Co₃GeSnS₂ in No. 166, ferromagnetic configuration | PBEsol | atomic volume 14 Å3/atom
germanium dioxide (GeO₂) in No. 15 | PBEsol (remark: without LO-TO splitting) | maximum zone-center phonon frequency (no LO-TO splitting) 1041 cm⁻¹; vs lab value: GeO2 (rutile, P42/mnm): highest zone-centre phonon 870 cm⁻¹ (B2g Raman)